Calculated properties

We ran rev-vdW-DF2 on F(ads) on Ru(0001) predosed with C to 3.9 atoms per nm² (supercell area of 1.02 nm²) (remark: the search may have missed a lower arrangement of the layer) and found that its minimum adsorbate–surface F–Ru distance is 2.20 Å.